Compound & System & Functional & Remark & Result \\
\hline
V_O defect in the interface region of Al$_2$O$_3$ on Al$_{0.25}$Ga$_{0.75}$N(0001) & interface 1: amorphous Al$_2$O$_3$ on the (0001) Ga-terminated face of Al$_{0.25}$Ga$_{0.75}$N, site 0.8 Å into the Al$_2$O$_3$, bonded to 2 Al + 1 Ga & HISS & one site in one model; a metastable level in HSE06; a nearby site is lower; a lower state of another sort isn't counted; a lower structure may be missing; the same calculation in HSE06 missed its lab check & E$_t$ − E$_v$ (+2/+1), Al$_{0.25}$Ga$_{0.75}$N 2.91 eV \\
vacant N site near the interface of Si$_3$N$_4$ on both polar faces of Al$_{0.25}$Ga$_{0.75}$N & Al$_{0.25}$Ga$_{0.75}$N(000$\bar{1}$)/a-Si$_3$N$_4$, N face, interface 2, 3.7 Å into a-Si$_3$N$_4$, site coordinated by 3 Si & DFT-r2SCAN & one site in one model; one charge is only metastable; the glass itself may hold the carrier; the same calculation in HSE06 missed its lab check & E$_t$ − E$_v$ (+2/+1), Al$_{0.25}$Ga$_{0.75}$N -0.02 eV \\
interstitial H near the interface of SiO2 on the polar faces of Al0.25Ga0.75N & 4.8 Å into the Al0.25Ga0.75N from interface 2, the N face, (000-1), of Al0.25Ga0.75N against SiO2, bonded to 1 N at charge +1, bonded to 2 Al + 1 Ga at charge -1 & TASK & one site in one model; the same calculation in HSE06 missed its lab check & E$_t$ − E$_v$ (+1/-1), Al$_{0.25}$Ga$_{0.75}$N 2.51 eV \\